formula; space group; system; method; remark; result
reaction Hf(NH2)CpCl2* → HfCpCl2* + NH2* on Hf/N-terminated HfN(100); -; -; r²SCAN+rVV10//rev-vdW-DF2; the same calculation in rev-vdW-DF2 missed its lab check; activation energy (E_a) relative to the adsorbed reactant state 0.90 eV
cobalt (Co); Fm-3m, #225; solute element Al at the (111)-oriented free surface, (332) vicinal, no reconstruction, step B (close-packed, triangular microfacet), 11.3 Å terraces, 1 Al/7.3 Å of step, vs. first-layer Al_Co at mid-terrace; RPBE on rescaled PBEsol geometries; not checked against measurements; "relative energy of the solute on a step-edge Co lattice site -0.05 eV; site energy E_site of an impurity substituting for an outermost-layer Co atom at the bottom of the step 0.34 eV; site energy E_site as an adatom attached to the step edge (bulk reference for the extra host Co atom) 0.42 eV; terrace adatom site energy E_site (bulk reference for the extra host Co atom) 1.08 eV"
Ge-H bond cleavage in Ge(SiH3)3-H (SiGe cluster model) by aqueous NH2O⁻; -; associative attack at 1 molar etchant, with 3 more water molecules included explicitly; LC-ωPBE-D3(BJ)/SMD//B3LYP-D4; this method missed its lab check; "ΔG(separated reactants → reactant complex) at 25 °C 30.2 kJ mol⁻¹; free energy of the Ge–O bond-forming transition state TS1 relative to the isolated reactants at 25 °C 93.3 kJ mol⁻¹; free energy of the adduct intermediate relative to the isolated reactants at 25 °C 88.7 kJ mol⁻¹; ΔG(TS2, Ge–H cleavage + H transfer) vs. separated reactants at 25 °C 131.6 kJ mol⁻¹; Gibbs free energy of the product complex relative to the separated reactants at 25 °C 51.3 kJ mol⁻¹"
unmodified platinum (111); -; ordered monolayer of the sulfonic acid C18H38O3S (R-SO3H → RSO3* + ½ H2, R = octadecyl), 2-molecule cell, 4.28 molecules/nm²; r²SCAN+rVV10 on rev-vdW-DF2 geometries; not checked against measurements; surface work function prior to functionalisation 5.84 eV
rutile tin dioxide; P4_2/mnm, #136; point defect S(O), direction-averaged, at a neutral defect density of 1e20 cm^-3; PBEsol (partly with r²SCAN force constants) + T-matrix and Boltzmann transport; the same calculation in r2SCAN missed its lab check; "κ_lat(200 K) 44.2 W/m-K; κ_lat(400 K) 22.3 W/m-K; κ_lat(600 K) 14.9 W/m-K"
Si_Sn in free-standing puckered monolayer SnS; -; -; r²SCAN+rVV10 with spin–orbit coupling; "the same atoms are lower as another defect; an unsure charge correction; such values missed their lab check"; "transition level ε(-2/0) measured from the VBM 2.08 eV; transition level ε(-2/0) measured down from the CBM -0.29 eV; ε(0/-2) vs. vacuum -2.89 eV"
hafnium silicate (HfSiO4); I4_1/amd, #141; (Al(Si)–F(O)) defect complex, charge -1, spin 1/2, about Cs symmetry, nucleus: Al with 3 O at 1.70 Å and 1 F at 1.74 Å, part of the defect, 3.84 Å from the atom with the most spin; DD-PBE0 on HSE06 geometries; this charge is never the stable one; "²⁷Al quadrupolar coupling constant 15.2 MHz; Voronoi atomic spin population ρ 0.001 electrons"
P42/nmc tetragonal Hf0.5Zr0.5O2:C (1.56% of anion sites) with charge-compensating V_O (1.56% of O sites); -; zero stress, one Hf16Zr16CO62 special quasirandom structure (SQS); DFT-LDA; not checked against measurements; "shortest edge length of the pseudo-cubic unit cell 5.027 Å; intermediate pseudo-cubic cell parameter 5.027 Å; max(a_pc, b_pc, c_pc) 5.090 Å"
nitrided SiO2/Si(001); -; "Si atom (bonded to 1 F at 1.58 Å and 3 O at 1.61 Å; bonded to the added F; 5.7 Å into the amorphous SiO2 from the other interface) at a Si dangling bond (backed by three O) with added F (charge 0; 5.6 Å into the amorphous SiO2 from the interface) in a stack"; r²SCAN ΔSCF on HSE06 geometries; "atoms' shifts narrowly missed their lab check; one small model of the interface; the frozen core made Si's shifts 12% too large in test molecules"; Si 2p binding energy shift with respect to the same atom without the defect 1.02 eV
c-silicon; -; (Te(Si)–Zn(Si)) defect complex, charge +1, spin 1/2, about Cs symmetry, nucleus: Si with 4 Si at 2.35 to 2.36 Å, 3.79 Å from the atom with the most spin, mean of 2 alike; hybrid DFT (HSE06); "probably depends on the cell's size; the isotropic part lacks core polarization"; "²⁹Si isotropic hyperfine coupling constant -5.39 MHz; ²⁹Si anisotropic hyperfine parameter b (with A∥ = a + 2b) -3.10 MHz"
hydroxylated wurtzite ZnO(0001), with 5.6 bridging OH per nm²; -; "surface Zn atom (bonded to H and 3 O; 1.1 Å below the adsorbate-free surface's top heavy atom) beside reacted SiH3(NiPr2) (split into C6H16NSi (on O) and H (on Zn)), coverage 0.92 per nm²"; HSE06 ΔSCF on r²SCAN+rVV10 geometries; "its lab check passed, but had no case like this; the slab has an unscreened polarization field; the slab's own field lowers the top's lines by roughly 0.2 eV against the substrate's; its calibration, in a metal, may not carry over; other products may be lower"; Zn 2p3/2 BE (vs. E_vac of the adsorbate-free surface, one-point calibration to experiment) 1024.03 eV
anatase titanium dioxide; I4_1/amd, #141; point defect N(O), spin state with total moment 0 μB for defect charge +1 and 1 μB for defect charge 0, metastable form of the defect at charge +1; DD-r²SCAN; "one charge is never the lowest (negative U); a lower electronic state was found; the host also self-traps holes; such values missed their lab check"; vertical optical transition energy for hole ionization at q = +1 1.63 eV
wurtzite gallium nitride; -; (Si(Ga)–F(i)) defect complex, charge 0, Cs symmetry, local vibrational mode: the 10th highest of 10 found about its light atoms, in a phonon gap; DFT (r2SCAN); further local modes may be missing; "fraction of the mode's kinetic energy localized on the defect's F atom 0.57; fraction of the mode's kinetic energy on an N atom 1.83 Å from the defect's Si (larger fraction of 2 such atoms) 0.07; kinetic energy distribution (KED) fraction for the more weakly contributing of 2 N atoms located 1.83 Å from the defect Si 0.07; fraction of the mode's kinetic energy localized on the defect's Si atom 0.04; polar angle θ of the displacement relative to c (defect F) 89 degrees"
Ga2O3 (amorphous); -; "O atom (bonded to 3 Ga; 2.88 Å from the defect) at interstitial H (charge -1; as a hydroxyl; nearest metals Ga at 2.5 Å, Ga at 2.6 Å, Ga at 2.9 Å, Ga at 3.2 Å and Ga at 3.2 Å)"; HSE06 on r²SCAN geometries; "such values missed their lab check; a learned potential made the glass; it may ionize in a larger cell; metals trap two of the electrons"; ¹⁷O quadrupolar coupling constant C_Q 5.09 MHz
the gas-phase dissociative electron attachment e⁻ + BMe2(CH2Ph) → BMe(CH2Ph)⁻ + CH3; -; -; CCSD(T)//ωB97X-D3(BJ); not checked against measurements; thermochemical reaction threshold ΔE(0 K) 4.03 eV
(2×1) Ge(100) with one hydrogen atom chemisorbed on each atom of the surface dimers; -; etch step (*Ge)2(*GeH)Ge(OH) + HF(g) → (*Ge)2GeF(OH) + *GeH2 (HF breaking the Ge-Ge dimer bond), simulation cell of 1.28 nm²; transition-state theory on RPBE//r²SCAN+rVV10; r2SCAN+rVV10 missed its lab check on barriers; "log base 10 of the number of barrier crossings per second per open site from the gas at 25 °C and 1 Torr -15.7; log base 10 of the number of barrier crossings per second per open site from the gas at 250 °C and 1 Torr -7.7; log base 10 of the number of barrier crossings per second per open site from the gas at 600 °C and 1 Torr -3.4; common logarithm of the rate coefficient in s⁻¹ for crossing the barrier from the adsorbed state at 25 °C -10.0; common logarithm of the rate coefficient in s⁻¹ for crossing the barrier from the adsorbed state at 250 °C -0.2"
reaction NiCpN* → NiN* + (Cp)* on Al-terminated NiAl(100); -; -; optB88-vdW//rev-vdW-DF2; "the same calculation in rev-vdW-DF2 missed its lab check; no saddle, and the path may rise further"; peak energy of the proposed reaction pathway with respect to the adsorbed reactant 0.27 eV
ligand-dissociation step Ir(cyclo[CH2CHCHCHCHCH])* ⟶ Ir* + cyclo[CH2CHCHCHCHCH]* at the Ir(100) surface; -; -; rev-vdW-DF2; this method puts whole depositions too far uphill; reaction energy for separately adsorbed reactants and products -0.63 eV
methyl-terminated OSG (SiCOH) with Me/Si = 1.0 (Si22C22O33H66 cell); -; reaction Si-O + H2S → Si-SH + H-O of one molecule with one Si-O bond, attack at the Si of one SiO3C1 unit, 1.62 Å bond taken as typical, leaving O shared by 2 Si with a bridging angle of 148°; r²SCAN+rVV10; "this method missed its lab check on reaction energies; the glass is a bond-switching model"; "reaction free energy (25 °C, 1 bar of each gas) 1.41 eV; reaction free energy (400 °C, 1 bar of each gas) 2.01 eV; reaction free energy (900 °C, 1 bar of each gas) 2.76 eV"
antiferrodistortive STO; -; point defect Pd(Ti), charge state -2, S = 1, approximately C_i symmetry; r²SCAN on HSE06 geometries; some of the distortion may be the host's own; "net unpaired spin on all oxygen atoms combined 0.52 electrons; net unpaired spin on all palladium atoms combined 1.31 electrons; net unpaired spin on all strontium atoms combined -0.01 electrons; net unpaired spin on all titanium atoms combined 0.19 electrons"
a W vacancy near the interface of amorphous HfO2 on monolayer WSe2; -; 3.2 Å into the monolayer WSe2 from interface 2, at a site bonded to 6 Se; TASK; "one site in one model; one charge is only metastable; the same calculation in HSE06 missed its lab check"; defect level (+1/0) above the valence band edge of monolayer WSe2 -0.17 eV
amorphous indium-zinc oxide (2:1 In:Zn); -; "O atom (bonded to 3 In and 1 Zn; 3.28 Å from the defect) at interstitial H (charge +1; as a hydroxyl; nearest metals Zn at 2.4 Å, In at 2.6 Å, In at 2.7 Å, In at 2.7 Å and Zn at 3.0 Å)"; HSE06 on r²SCAN geometries; "such values missed their lab check; a learned potential made the glass; includes a lasting rearrangement of the glass"; ¹⁷O quadrupolar coupling constant C_Q 2.74 MHz
hydroxylated alpha-Al2O3 (0001) carrying 15.3 × 10¹⁴ bridging OH/cm²; -; band of the O-H stretch of OH bonded to two Al (3 modes per cell) at the reacting site after the step O-H* + HfI4 → O-HfI3* + HI, in-plane cell area of 1.4 nm²; r²SCAN+rVV10; the product may have lower forms; "mean length of the bonds involved in the stretch 0.962 Å; bond-projected interatomic force constant in Cartesian coordinates 49.0 eV/Å²"
gold (Au); Fm-3m, #225; point defect N(i), lowest-energy site, N coordinated by 4 Au, relative to gas-phase N2; DFT (r2SCAN); this method missed its lab check on heats of solution; "solution energy without ZPE correction 3.86 eV; ZPE-corrected solution energy 3.88 eV"
unmodified aluminum (111); -; ordered monolayer of the carboxylic acid C13H23F3O2 (R-COOH → RCOO* + ½ H2, R = 12,12,12-trifluorododecyl); optB88-vdW on rev-vdW-DF2 geometries; this kind of calculation missed its lab check; surface density that minimises the energy per adsorbed molecule (3.63, 4.15 and 4.84 compared) 4.15 molecules/nm²
the reaction Ru(acac)2(CO)2* → Ru(acac)2(CO)* + CO* on Ru(0001) precovered with 7.5 O per nm²; -; 1.59 nm² cell, acac: acetylacetonate; rev-vdW-DF2; "this method missed its lab check on clean surfaces' barriers; any barrier to entering the layer is left out"; E_TS relative to the gas-phase reactant -1.59 eV
hydrogen-free silicon oxycarbide glass with 9 atomic percent carbon (simulated as Si42C10O64); -; reaction Si-C + CH3OH → Si-OCH3 + H-C of one molecule with one Si-C bond, Si–C 1.93 Å, one bond taken as typical, target Si linked to 2 O and 2 C, outgoing C linked to 4 Si at 109°/113°/117° to the bond; r²SCAN+rVV10; "not checked against measurements; the glass is a bond-switching model; other bonds change too"; initial-state energy (molecule next to the bond) referenced to the free gas and the bare glass -0.85 eV
amorphous In-Ga-Zn-O (In:Ga:Zn = 4:1:1); -; "Zn atom (neighbours O at 1.89, 1.99 and 2.05 Å; H at 1.64 Å; nearest metal In at 3.00 Å; 1.64 Å from the defect) at an O vacancy holding two H (charge 0; as two H on metals; the missing O was bonded to 3 In and 1 Zn; nearest metals In at 2.2 Å, Zn at 2.2 Å, In at 2.3 Å, In at 2.5 Å and Ga at 3.2 Å)"; LAK ΔSCF on r²SCAN geometries; "not checked against measurements; a learned potential made the glass"; Zn 2p core-level binding energy shift relative to the Zn average in the defect-free film -0.46 eV
SiH(NMe2)3 adsorbed on amorphous HfO2 with 6.7 F per nm²; -; adsorbed as the whole molecule, 0.84 per square nanometre; r²SCAN+rVV10; "one small patch, and a learned potential made the glass; the surface is metastable, as it has a lower form"; "Bader net charge on the adsorbed molecule or its fragments 0.18 e; vacuum level shift ΔE_vac due to adsorption -1.25 eV"
single Pt adatom on 3%-biaxially-tensile-strained graphene; -; -; r²SCAN+rVV10; -; "minimum adatom–C distance at the TS of the lowest-barrier hop 2.01 Å; elevation above the unadsorbed surface's outermost atom at the activated state of the easiest hop 2.05 Å; Bader charge at the transition state for the most favourable hop 0.07 e; absolute Hirshfeld spin moment of the adatom at the saddle point of the easiest hop 0.00 μ_B"
gas-phase dissociation InCl2(iPr-amd)⁺ → InCl(iPr-amd) + Cl⁺; -; iPr-amd: N,N'-diisopropylacetamidinato; ωB97M-V//ωB97X-D3(BJ); not checked against measurements; 0 K dissociation energy 9.22 eV
hydroxylated (0001) surface of α-quartz SiO2 with 9.7 geminal silanol groups nm⁻²; -; etch step (*O)2Si(OH)2 + HF(g) + NH3(g) → (*O)SiF(OH)2 + *OH + NH3(g) (HF breaking the Si-O back bond, with NH3 as the proton's relay), surface area of 1.44 nm² per cell; ωB97M-V//r²SCAN+rVV10 with a CCSD(T) cluster correction; "r2SCAN+rVV10 missed its lab check on barriers; a lower path may exist"; energy barrier from the adsorbed state 1.50 eV